Calculated properties

## α-germanium telluride
r2SCAN+rVV10 and r2SCAN results
effective LO phonon energy ħω_LO: 19 meV

## AgCN4H4 in P-1, triclinic, p-type transport
HSE06 with spin–orbit coupling results
absolute Seebeck coefficient S(T = 600 K) at doping level N = 1e+18 cm⁻³: 668 μV/K
absolute Seebeck coefficient S(T = 600 K) at doping level N = 1e+19 cm⁻³: 470 μV/K
absolute Seebeck coefficient S(T = 600 K) at doping level N = 1e+20 cm⁻³: 273 μV/K
absolute Seebeck coefficient S(T = 600 K) at doping level N = 1e+21 cm⁻³: 97 μV/K